Simulation summary

Within PBE+D3, a freestanding sheet of rhombohedral Bi₂Se₃ (space group R3̄m) (1L) is found to have an ionization energy of 5.9 eV.

A (010)-oriented surface of indium aluminum phosphide InAl₂P₃ (space group Imm2) (17.8 Å thick film) was studied in HSE, where its ionization energy equals 6.0 eV.

Within PW91, the (10-10) surface of LuF3 (space group P-3m1) (16.5 Å film) is found to have an ionization energy of 8.5 eV.

Within DFT-LDA, a freestanding sheet of ordered Mg₀.₅Cd₀.₅I₂ (space group C2/m) (4 monolayers) is found to have an ionization energy of 6.5 eV.

Within HSE06@PBE, a (001)-oriented surface of scheelite ZrGeO₄ (7.9 Å thick film) is found to have an ionization energy of 8.8 eV.

Within RPBE, the (10-10) surface of wurtzite AlAs (space group P63mc) (13.8 Å film) is found to have an ionization energy of 5.2 eV. Experimentally, AlAs (F-43m) has an ionisation energy of 6 eV.

A sheet of β-InSe (space group P63/mmc) (1 layer) was studied in PBE+D4, where its ionization energy equals 6.1 eV.

A (010)-oriented surface of monoclinic NaOH (8.4 Å thick film) was studied in r²SCAN, where its ionization energy equals 4.4 eV.

Within GGA-PBE, a (100)-oriented surface of SrCdGeTe₄ (space group P4̄2m) (12.6 Å thick film) is found to have an ionization energy of 5.4 eV.

A freestanding sheet of tin platinum selenide SnPt₂Se₆ (space group C2/m) (1L) was studied in r²SCAN+rVV10, where its ionization energy equals 5.7 eV.

Within GGA-PBE, the (11-20) surface of Zn2STe (space group R3m) (8.1 Å film) is found to have an ionization energy of 5.5 eV.

Within HSE06+D3(BJ), the (11-20) surface of CdScInO4 (space group R3m) (5.2 Å film) is found to have an ionization energy of 6.2 eV.

Within GGA-PBEsol, a (100)-oriented surface of ordered In₀.₅Ga₀.₅P (space group Pmn2₁) (4.0 Å thick film) is found to have an ionization energy of 5.7 eV.

Within GGA-PBE, a (100) film of RbAuS (about 10 Å thick, with Tl for the outermost Au) is found to have an ionization energy of 4.5 eV.

Within PBE0@PBE, a film with its surfaces parallel to the (112̄0) planes of indium nitride InN (ca. 7 Å thick) is found to have an ionization energy of 6.3 eV.

Within GGA-PBE, a film with its surfaces parallel to the (010) planes of cadmium mercury telluride CdHg₂Te₃ (~14 Å thick ({110} of the parent cubic lattice), outermost Te replaced by Se) is found to have an ionization energy of 5.1 eV.

Within HSE03, a (001)-oriented surface of indium arsenide InAs (space group Pa3̄) (3.8 Å thick film) is found to have an ionization energy of 5.6 eV. Experiment gives InAs (F-43m) an ionisation energy of 5.3 eV (photoemission threshold).

A (0001)-oriented surface of A-type Lu₂O₃ (5.7 Å thick film) was studied in HSE06@PBE, where its ionization energy equals 7.9 eV.

Within vdW-DF-cx, a (110)-oriented surface of zinc-blende GaN (space group F4̄3m) (9.7 Å thick film) is found to have an ionization energy of 5.9 eV. As measured, GaN (P63mc) has an ionisation energy of 7.5 eV (p-type; sum of electron affinity and band gap).

Within GGA-PBE, a (100)-oriented surface of rubidium lithium sulfide RbLiS (space group P4/nmm) (13.1 Å thick film) is found to have an ionization energy of 3.8 eV.

A (100)-oriented surface of ordered In₀.₅Ga₀.₅S (space group Pmn2₁) (7.5 Å thick film) was studied in HSE06@PBE, where its ionization energy equals 6.4 eV.

A freestanding sheet of tin oxide SnO (space group Pmn2₁) (3 monolayers) was studied in PBEsol+D3, where its ionization energy equals 4.9 eV. In the lab, SnO (P4/nmm) shows an ionisation energy of 4.65 eV (film, p-type, measured in air, photoelectron spectroscopy in air).

Within GGA-PBEsol, a (112̄0)-oriented surface of CdZnSSe (space group R3m) (10.0 Å thick film) is found to have an ionization energy of 5.7 eV.

Within DFT-LDA, a (112̄0)-oriented surface of lithium bismuth niobium oxide Li₂BiNbO₆ (space group R3̄) (5.1 Å thick film) is found to have an ionization energy of 7.0 eV.